Simulation summary

## monoclinic hafnium(IV) oxide in P21/c, no. 14, Au_Hf center, total magnetic moment 1 μB for q = -2 and 0 μB for q = -3
HSE06 results
remark: it has rearranged away from the named sites
generalized coordinate change ΔQ, charge states -2/-3: 13.56 amu^½ Å
maximum ionic displacement between the -2 and -3 charge states: 0.90 angstrom